r2SCAN on HSE06 geometries run on β-Ga2O3 (space group C2/m), Be on Ga's site next to Li on Ga's site, charge -2, spin 1/2, on the Ga site with 4 O at a mean 1.84 Å and the Ga site with 6 O at a mean 2.00 Å, about C1 symmetry, nucleus: O with 1 Be at 1.66 Å and 2 Ga at 1.93 Å, 2.6 Å from the atom with the most spin (remark: in a test radical the isotropic part was over 25% off the all-electron value) finished: ¹⁷O isotropic hyperfine coupling constant = -8.22 MHz, axial component of the ¹⁷O hyperfine tensor, (A∥ − A_iso)/2 = -9.96 MHz
r2SCAN on HSE06 geometries run on wurtzite zinc oxide, Cu incorporated on the Zn sublattice complexed with S incorporated on the O sublattice (CuZn–SO), charge 0, spin 1/2, about Cs symmetry, nucleus: O with 4 Zn at 1.98 to 1.99 Å, 2.85 Å from the atom with the most spin (remark: in a test radical the isotropic part was over 25% off the all-electron value) finished: ¹⁷O isotropic hyperfine coupling constant = -5.35 MHz, axial component of the ¹⁷O hyperfine tensor, (A∥ − A_iso)/2 = -1.53 MHz
HSE06 run on alpha-quartz SiO2 (space group P3221), C on O's site next to S on O's site, charge +1, spin 1/2, about C1 symmetry, nucleus: O with 2 Si at 1.60 to 1.62 Å, 2.73 Å from the atom with the most spin finished: ¹⁷O isotropic hyperfine coupling constant = -21.6 MHz, axial component of the ¹⁷O hyperfine tensor, (A∥ − A_iso)/2 = -3.12 MHz, quadrupolar coupling constant χ of oxygen-17 = -5.22 MHz, asymmetry parameter η = 0.11, Voronoi spin population of the atom = 0.021 electrons, s-orbital spin population in the atom's PAW sphere = 0.003 electrons
HSE06 run on ZrSiO4 (space group I41/amd), N on O's site, charge +3, spin 1, about C1 symmetry, nucleus: O with 1 N at 1.29 Å, 1 Si at 1.77 Å and 1 Zr at 2.71 Å, 1.29 Å from the atom with the most spin (remark: this charge is never the stable one; a lower, rearranged state exists) finished: ¹⁷O isotropic hyperfine coupling constant = -18.0 MHz, axial component of the ¹⁷O hyperfine tensor, (A∥ − A_iso)/2 = 13.9 MHz, quadrupolar coupling constant χ of oxygen-17 = -9.77 MHz, asymmetry parameter η = 0.47, Voronoi spin population of the atom = 0.302 electrons, s-orbital spin population in the atom's PAW sphere = 0.005 electrons
r2SCAN on HSE06 geometries run on hafnium oxide (space group #29), C incorporated on the O sublattice complexed with Ti incorporated on the Hf sublattice (CO–TiHf), charge +1, spin 1/2, on the O site with 3 Hf at a mean 2.10 Å, about C1 symmetry, nucleus: O with 2 Hf at 2.03 to 2.08 Å and 1 Ti at 2.17 Å, 2.78 Å from the atom with the most spin (remark: this charge is never the stable one; the electron may be partly the host's own; in a test radical the isotropic part was over 25% off the all-electron value) finished: ¹⁷O isotropic hyperfine coupling constant = -8.49 MHz, axial component of the ¹⁷O hyperfine tensor, (A∥ − A_iso)/2 = -3.56 MHz
r2SCAN on HSE06 geometries run on theta-Al2O3 (space group C2/m), Mg on Al's site next to Mg on Al's site, charge 0, spin 1, on the Al site with 6 O at a mean 1.93 Å and the Al site with 6 O at a mean 1.93 Å, about Ci symmetry, nucleus: O with 2 Al at 1.71 to 1.73 Å and 1 Mg at 1.96 Å, 2.85 Å from the atom with the most spin, mean of 2 alike (remark: in a test radical the isotropic part was over 25% off the all-electron value) finished: ¹⁷O isotropic hyperfine coupling constant = -3.53 MHz, axial component of the ¹⁷O hyperfine tensor, (A∥ − A_iso)/2 = -3.93 MHz
PBEsol on HSE06 geometries run on hafnon (hafnium silicate), Al incorporated on the Si sublattice complexed with F incorporated on the O sublattice (AlSi–FO), charge -1, spin 1/2, about Cs symmetry, nucleus: O with 1 Si at 1.60 Å and 2 Hf at 2.18 to 2.19 Å, 2.18 Å from the atom with the most spin, mean of 2 alike (remark: this charge is never the stable one) finished: ¹⁷O isotropic hyperfine coupling constant = 5.82 MHz, axial component of the ¹⁷O hyperfine tensor, (A∥ − A_iso)/2 = -0.68 MHz, Voronoi spin population of the atom = 0.032 electrons
r2SCAN on HSE06 geometries run on cubic yttrium oxide (space group #206), Ni incorporated on the Y sublattice (NiY), charge 0, spin 1/2, on the Y site with 6 O at a mean 2.28 Å, about Ci symmetry, nucleus: O with 1 Ni at 2.00 Å and 3 Y at 2.32 to 2.37 Å, 2.0 Å from the atom with the most spin, mean of 2 alike (remark: in a test radical the isotropic part was over 25% off the all-electron value) finished: ¹⁷O isotropic hyperfine coupling constant = -2.35 MHz, axial component of the ¹⁷O hyperfine tensor, (A∥ − A_iso)/2 = 5.86 MHz
PBEsol on HSE06 geometries run on ordered Hf0.5Zr0.5O2 (space group #7), C incorporated on the O sublattice complexed with N incorporated on the O sublattice (CO–NO), polar orthorhombic phase, Hf and Zr in alternate (001) planes, charge 0, spin 1/2, on the O site with 2 Hf and 2 Zr at a mean 2.19 Å and the O site with 2 Hf and 2 Zr at a mean 2.19 Å, about C1 symmetry, nucleus: O with 2 Zr at 2.03 to 2.18 Å and 1 Hf at 2.10 Å, 2.73 Å from the atom with the most spin finished: ¹⁷O isotropic hyperfine coupling constant = -6.34 MHz, axial component of the ¹⁷O hyperfine tensor, (A∥ − A_iso)/2 = -4.07 MHz, quadrupolar coupling constant χ of oxygen-17 = 1.14 MHz, Voronoi spin population of the atom = 0.032 electrons
r2SCAN on HSE06 geometries run on monoclinic zirconia (space group #14), Sr incorporated on the Zr sublattice complexed with Ta incorporated on the Zr sublattice (SrZr–TaZr), charge -2, spin 1/2, about C1 symmetry, nucleus: O with 1 Ta at 1.95 Å, 1 Zr at 1.98 Å and 1 Sr at 2.29 Å, 1.95 Å from the atom with the most spin (remark: in a test radical the isotropic part was over 25% off the all-electron value) finished: ¹⁷O isotropic hyperfine coupling constant = 0.72 MHz, axial component of the ¹⁷O hyperfine tensor, (A∥ − A_iso)/2 = -1.51 MHz
PBEsol on HSE06 geometries run on disilicon dinitride oxide (space group #36), Sc incorporated on the Si sublattice (ScSi), charge 0, spin 1/2, about C1 symmetry, nucleus: O with 2 Si at 1.62 to 1.64 Å, 2.7 Å from the atom with the most spin finished: ¹⁷O isotropic hyperfine coupling constant = -2.56 MHz, axial component of the ¹⁷O hyperfine tensor, (A∥ − A_iso)/2 = -5.39 MHz, quadrupolar coupling constant χ of oxygen-17 = -5.08 MHz, Voronoi spin population of the atom = 0.032 electrons
HSE06 run on hexagonal germanium dioxide, Hf incorporated on the Ge sublattice complexed with a Ge-site vacancy (HfGe–VGe), charge -1, spin 1/2, about C1 symmetry, nucleus: O with 1 Ge at 1.70 Å and 1 Hf at 2.10 Å, part of the defect, 2.51 Å from the atom with the most spin finished: ¹⁷O isotropic hyperfine coupling constant = -8.87 MHz, axial component of the ¹⁷O hyperfine tensor, (A∥ − A_iso)/2 = -4.33 MHz, quadrupolar coupling constant χ of oxygen-17 = -6.91 MHz, asymmetry parameter η = 0.05, Voronoi spin population of the atom = 0.024 electrons, s-orbital spin population in the atom's PAW sphere = 0.001 electrons